atomic Cl on the stepped Ru(10-15) surface, 1.0 Cl/nm², most stable site by r2SCAN+rVV10 on rescaled rev-vdW-DF2 geometries (remark: the same calculation in rev-vdW-DF2 missed its lab check on pure metals) => adsorption energy (Cl taken from gaseous HCl minus ½ H2, negative if exothermic) -2.16 eV
tetragonal P42/nmc HfO2 with Gd substituting 6.25% of the cation sites and charge-compensating vacancies on 1.56% of the O sites, coherent with the (111) plane of the polar phase at -3% biaxial strain, in its own most stable orientation, one SQS supercell (Hf30Gd2O63) by HSE06 on r2SCAN+rVV10 geometries (remark: not checked against measurements; the tetragonal cell is distorted, and is tetragonal only on average; 4f levels left out) => highest filled level relative to the polar Pca21 film's (aligned at the anions) -0.08 eV, lowest empty level relative to the polar Pca21 film's (aligned at the anions) 0.59 eV
distorted form of the adsorbate-free c-TaN(100) surface, surface Ta atom (bonded to 5 N, and to Cl of the adsorbate; 0.5 Å below the adsorbate-free surface's top heavy atom; one of 4 alike) beside reacted GeCl4 (split into Cl2Ge (on Ta) and 2 × Cl (on Ta)), adsorbate coverage of 0.65 per nm² by PBEsol ΔSCF on r2SCAN+rVV10 geometries (remark: its lab check passed, but had no case like this; the thin slab distorts; the surface is metastable, as it has a lower form; the slab is probably too thin, so it may be 0.4 eV off; other products may be lower) => core-level Ta 4f7/2 binding-energy shift (relative to the substrate's own line) -0.01 eV
a-Ga-Zn-O (cation ratio Ga:Zn = 1:1), O atom (bonded to 4 Zn; 2.62 Å from the defect) at interstitial H (charge -1; as H on metal; nearest metals Zn at 1.7 Å, Zn at 1.8 Å, Zn at 2.3 Å, Zn at 2.4 Å and Zn at 2.7 Å) by HSE06 on r2SCAN geometries (remark: such values missed their lab check; a learned potential made the glass; usually not the lowest form at this charge; includes a lasting rearrangement of the glass) => quadrupole coupling C_Q of ¹⁷O -1.29 MHz
3C-silicon carbide in F-43m, Co atom occupying a Si lattice site, 3C polytype, charge -2, spin 3/2, about Td symmetry, nucleus: C with 4 Si at 1.88 to 1.89 Å, 5.66 Å from the atom with the most spin, mean of 4 alike by r2SCAN on HSE06 geometries => net spin on the atom (in its Voronoi cell) 0.001 electrons
solid Nd(C5H4SiMe3)3 (C5H4SiMe3 has SMILES C[Si](C)(C)c1cc[cH-]c1), molecular crystal, space group 61 (Pbca), unit cell of 8 formula units by rev-vdW-DF2 => density 1.413 g/cm³, shortest lattice constant 8.255 Å, middle lattice constant 21.868 Å, longest lattice constant 28.955 Å
a free-standing (011) film of 8 cation layers cut from polar orthorhombic (Pca21) Hf0.5Zr0.5O2, polar axis c, Hf and Zr in alternate planes, at +1.5% biaxial strain, with 1 × (OH⁻ added on the positive face and H⁺ added on the negative face) per 39 Å² cell by one-shot HSE06 on r2SCAN+rVV10 orbitals and geometries (remark: not checked against measurements; the bare film is only metastable) => energy change from the bare film (per pair of charges put on the faces, taking up H2O, negative if favorable) -2.935 eV
C in Fd-3m, Ru on C's site, charge +1, spin 1/2, about D2d symmetry, nucleus: Ru with 12 C at 1.82 to 2.58 Å, part of the defect and with the most spin by PBEsol on HSE06 geometries (remark: transition-metal guests' couplings missed their lab check; another electronic state than HSE06's; not a gapped ground state in this method; the orbital term is left out, and may be large) => isotropic ¹⁰¹Ru hyperfine coupling a 7.56 MHz, axial ¹⁰¹Ru hyperfine coupling b (A∥ = a + 2b) -14.0 MHz
hydroxylated monoclinic HfO2(-111), with 2.3 terminal OH and 2.3 bridging OH per nm², C atom (in C4H10Ga; bonded to 2 H, C and Ga; one of 2 alike) of the adsorbed product of the step O-H* + GaEt3 → O-GaEt2* + C2H6, coverage 0.76 per nm² by r2SCAN ΔSCF on r2SCAN+rVV10 geometries (remark: its lab check passed, but had no case like this; the product may have lower forms) => core-level C 1s binding energy (from the vacuum level of the adsorbate-free surface, calibrated to one measured line) 288.76 eV
a-In-Zn-O (cation ratio In:Zn = 2:1), In atom (bonded to 5 O; 3.65 Å from the defect) at an O vacancy with one H 3.8 Å away (charge -1; as H on metal; the missing O was bonded to 3 In and 1 Zn; the metals nearest to the vacant site are Zn at 1.8 Å, In at 1.8 Å, In at 2.2 Å, Zn at 2.9 Å and In at 3.2 Å) by r²SCAN (remark: such values missed their lab check, which had only other elements; a learned potential made the glass; it may ionize in a larger cell; metals trap two of the electrons, and in HSE06 such forms are almost never as stable as charge +1) => quadrupole coupling C_Q of ¹¹⁵In 204 MHz, field-gradient asymmetry η 0.86
a-In-Zn-O (cation ratio In:Zn = 1:5), O atom (bonded to 4 Zn; to 1 In and 3 Zn without the defect; 3.93 Å from the defect) at an O vacancy with one H 3.5 Å away (charge -1; as H on metal; the missing O was bonded to 1 In and 3 Zn; the metals nearest to the vacant site are In at 1.6 Å, Zn at 1.9 Å, Zn at 2.6 Å, Zn at 2.6 Å and Zn at 3.0 Å) by LAK on r2SCAN geometries (remark: such values missed their lab check; a learned potential made the glass; metals trap two of the electrons, and in HSE06 such forms are almost never as stable as charge +1; includes a lasting rearrangement of the glass) => quadrupole coupling C_Q of ¹⁷O -2.04 MHz
alpha-alumina, Ca atom occupying an Al lattice site neighboring a Zn atom occupying an Al lattice site, charge -1, spin 1/2, about C1 symmetry, nucleus: Zn with 5 O at 1.90 to 2.25 Å, part of the defect, 2.33 Å from the atom with the most spin by r2SCAN on HSE06 geometries (remark: the isotropic part lacks core polarization) => isotropic ⁶⁷Zn hyperfine coupling a -17.6 MHz, axial ⁶⁷Zn hyperfine coupling b (A∥ = a + 2b) -3.87 MHz
isolated Ta(ads) on biaxially strained Pt(111) (ε = −1.5%, compressive) by r2SCAN+rVV10 (remark: this method missed its lab check on metal adatoms; the program warned about an electronic state) => adsorption energy from the free atom (negative if bound) -8.076 eV
gaseous GeCl2(PH3), name: dichloro(phosphine)germanium by binary-encounter-Bethe (BEB) theory on G0W0 levels//ωB97X-D3(BJ) (remark: not checked against measurements) => total electron-impact ionization cross section at 70 eV 16.1 Å², total electron-impact ionization cross section at 100 eV 15.0 Å², total electron-impact ionization cross section at 200 eV 11.2 Å², total electron-impact ionization cross section at 500 eV 6.20 Å², total electron-impact ionization cross section at 1000 eV 3.67 Å²
the aqueous cleavage of the W-O bond of WO2(OH)-OWO2OH (a cluster model of WO3) by HF, 6 further explicit waters, etchant at 1 mol/L, a path on which the metal first binds the new group by LC-ωPBE-D3(BJ)/SMD//B3LYP-D4 (remark: this method missed its lab check; the change with temperature is unreliable; the metal has fewer neighbors than in many solids, so may react far more easily than its film; the metal may hold too few waters; ωB97M-V's barriers on metals are below measured ones; forms with a further bridge, which can be much lower, were left out) => log10 of the Eyring rate per bond in s⁻¹ (80 °C, 1 mol/L of etchant) 3.6
cubic platinum dialuminide in Fm-3m, Pt lattice sites left vacant at random, 17% of Pt sites, equivalent to 5.8 per 100 total lattice sites by GGA-PBEsol => typical distance from Pt to the nearest Pt 4.06 Å, typical distance from Pt to the nearest Al 2.52 Å, typical distance from Al to the nearest Al 2.86 Å
amorphous SiO2 with 4.1 OH per nm², band of the antisymmetric deformation of CH3 bonded to C (mixed with the scissor of CH2 bonded to two C; 2 modes per cell) at the reacting site before the step O-H* + O-Si(nPr)Cl2* → (O)2Si(nPr)Cl* + HCl (earlier: Si(nPr)Cl3 binds at O-H and loses Cl as HCl), 1.5 nm² cell by r2SCAN+rVV10 (remark: such values missed their lab check in r2SCAN+rVV10; one small patch, and a learned potential made the glass) => harmonic wavenumber (intensity-weighted mean) 1487 cm-1, harmonic wavenumber with D in place of H 1089 cm-1
α-AlF3(01-12) at its sixfold site, reaction Al* + 3 F* + Hacac(g) → Al vacancy + AlF2(acac)(g) + HF(g) at a top Al atom (originally bonded to 6 F), 1.92 nm² cell by rev-vdW-DF2//r2SCAN+rVV10 (remark: r2SCAN+rVV10 missed its lab check on which materials etch) => overall reaction energy per atom removed 3.78 eV
interstitial H near the interface of amorphous SiO2 on β-Ga2O3(-201), 5.2 Å into the β-Ga2O3 from interface 2, bonded to 1 O at charge +1, bonded to 2 Ga at charge -1, Fermi level at the VBM of β-Ga2O3, against H2 molecules by HSE (remark: one site in one model; not checked against measurements) => formation energy (charge +1) -2.73 eV, formation energy (charge -1) 5.09 eV
tetragonal strontium titanate in I4/mcm, Pd atom occupying a Ti lattice site, charge -1, spin 1/2, about C1 symmetry, nucleus: O with 1 Ti at 1.93 Å, 1 Pd at 2.00 Å and 4 Sr at 2.65 to 2.83 Å, 2.0 Å from the atom with the most spin by r2SCAN on HSE06 geometries (remark: some of the distortion may be the host's own) => quadrupole coupling eQVzz/h of ¹⁷O -5.78 MHz, net spin on the atom (in its Voronoi cell) 0.018 electrons
cubic tantalum carbide in Fm-3m, Fe atom occupying a C lattice site by RPBE on r2SCAN geometries (remark: not checked against measurements) => solution energy (against bulk Fe and diamond) 3.88 eV
an O vacancy with added H near the interface of SiO2 on GaN(1-100), 0.7 Å into the amorphous SiO2 from interface 1 by HSE (remark: one site in one model; the passivant doesn't stay bonded at the defect; not checked against measurements) => binding energy (positive if bound) relative to a free H atom (Fermi level at the VBM of GaN) 4.20 eV
amorphous In-Ga oxide (In:Ga = 1:5), H atom (of a hydroxyl; nearest O at 0.964 and 2.70 Å; its O has Ga at 1.98 Å (which has 6 O), In at 2.23 Å (7 O)) at interstitial H (charge -1; as a hydroxyl; nearest metals Ga at 2.6 Å, In at 2.7 Å, Ga at 2.8 Å, Ga at 3.1 Å and Ga at 3.2 Å) by r²SCAN (remark: such values missed their lab check, which had only other elements; a learned potential made the glass; metals trap two of the electrons, and in HSE06 such forms are almost never as stable as charge +1; includes a lasting rearrangement of the glass) => quadrupole coupling C_Q of ²H 0.309 MHz, field-gradient asymmetry η 0.05
acetylacetone (enol) adsorbed on bare monoclinic ZrO2(001), non-dissociative adsorption, θ = 0.93 nm⁻² by rev-vdW-DF2//r2SCAN+rVV10 (remark: the surface is metastable, as it has a lower form; at best metastable, as a reacted form is lower in r2SCAN+rVV10; a bond of the surface opens) => adsorption energy (negative if bound) -2.34 eV
5-layer WSe2 stacked as AbA BcB CaC AcA CaC (anion sites upper case, cation sites lower case), anion positions in capital letters, lowest atomic plane first by optB86b-vdW (remark: not checked against measurements; sensitive to the choice of valence shells) => interlayer binding energy (per interface) 25.13 meV/Å²
gallium nitride, As atom occupying a N lattice site neighboring a Mn atom occupying a Ga lattice site, charge +1, spin 3/2, about Cs symmetry, nucleus: As with 1 Mn at 2.28 Å and 3 Ga at 2.30 to 2.31 Å, part of the defect, 2.28 Å from the atom with the most spin by DD-PBE0 on HSE06 geometries => quadrupole coupling eQVzz/h of ⁷⁵As 142 MHz, net spin on the atom (in its Voronoi cell) -0.160 electrons
the reaction TiCpCl3* → TiCpCl2* + Cl* on Si-terminated C54-TiSi2(111) precovered with 17.6 Ti per nm², 1.36 nm² cell by harmonic transition-state theory on rev-vdW-DF2 (remark: this method missed its lab check on clean surfaces' barriers; may be too fast, as any rise to the separated fragments isn't counted) => log10 of the reaction probability per collision from the gas (300 °C) 0.0
gas-phase oxidative addition of CH4 to Ir(acac) giving IrH(acac)(CH3), acac: acetylacetonate by ωB97M-V//ωB97X-D3(BJ) (remark: this method missed its lab check on transition metals' reaction enthalpies) => reaction enthalpy at 298 K -141.7 kJ/mol, Gibbs energy of reaction at 100 °C and 1 bar -92.5 kJ/mol, Gibbs energy of reaction at 200 °C and 1 bar -79.1 kJ/mol, Gibbs energy of reaction at 300 °C and 1 bar -66.0 kJ/mol, Gibbs energy of reaction at 400 °C and 1 bar -53.1 kJ/mol
intermediate of the gas-phase ligand exchange V(N(CH3)2)4 + AlH3 → VH(N(CH3)2)3 + AlH2(N(CH3)2), doublet (S = 1/2), with the breaking bond not yet broken and the forming bond already formed by r2SCAN-D4//ωB97X-D3(BJ) (remark: not checked against measurements) => enthalpy at 298 K relative to the separated reactants -144.6 kJ/mol
one-layer AgSbP2S6 sheet adopting the CuInP2S6 structure, nonpolar reference, fully relaxed by GGA-PBEsol (remark: not checked against measurements) => energy relative to the polar form 1.29 meV per 10-atom cell
fluorite calcium fluoride, Na atom occupying a Ca lattice site neighboring a Na atom occupying a Ca lattice site, most stable geometry for each charge state by r²SCAN (remark: the spin is unsure; the supercell may bias an open shell's anisotropy; not checked against measurements) => lowest principal value of the elastic dipole (positive if it expands the crystal) (charge 0) -3.0 eV, middle principal value of the elastic dipole (positive if it expands the crystal) (charge 0) 3.6 eV, highest principal value of the elastic dipole (positive if it expands the crystal) (charge 0) 5.5 eV
amorphous phase of In-Ga-Zn-O with 2:3:1 cation stoichiometry, O atom (bonded to 3 In and 1 Ga; 3.71 Å from the defect) at interstitial H (charge +1; as a hydroxyl; nearest metals Ga at 2.3 Å, Zn at 2.5 Å, In at 2.6 Å, Ga at 3.0 Å and In at 3.2 Å) by HSE06 on r2SCAN geometries (remark: such values missed their lab check; a learned potential made the glass; the sign means little, as η is near 1) => quadrupole coupling C_Q of ¹⁷O -1.96 MHz